crystal, symmetry, method, remark, enthalpy of formation [eV per atom]
monoclinic FePtSb6, "C2/m, monoclinic", PET-OMat-S (machine-learned potential), -, -0.22
tetragonal InAsS4, "I-4, tetragonal", RPA@r2SCAN, doubtful: it includes the strain energy of another functional's geometry, -0.43